Computed values

* orthorhombic La3Ni in Pnma: r2SCAN meta-GGA lattice vibrational free energy at 50 K 11 meV atom⁻¹, lattice vibrational free energy at 100 K 1 meV atom⁻¹, lattice vibrational free energy at 200 K -36 meV atom⁻¹, lattice vibrational free energy at 298 K -86 meV atom⁻¹, lattice vibrational free energy at 600 K -282 meV atom⁻¹, lattice vibrational free energy at 1000 K -602 meV atom⁻¹
* Tl3PS4 in Pnma: r²SCAN+rVV10 lattice vibrational free energy at 50 K 30 meV atom⁻¹, lattice vibrational free energy at 100 K 22 meV atom⁻¹, lattice vibrational free energy at 200 K -6 meV atom⁻¹, lattice vibrational free energy at 298 K -45 meV atom⁻¹, lattice vibrational free energy at 600 K -205 meV atom⁻¹, lattice vibrational free energy at 1000 K -476 meV atom⁻¹